First-principles data

r²SCAN on r²SCAN+rVV10 geometries predicts that an unsupported (101) thin film of I41/amd anatase TiO2 with a thickness of 3 metal-atom layers (bare surfaces) (remark: not checked against measurements; these methods wrongly put other TiO2 phases below rutile) has a ΔE vs. bulk rutile (P42/mnm) of 218.0 meV per cation and a bulk energy of the corresponding polymorph with respect to rutile (P42/mnm) of -42.5 meV per cation.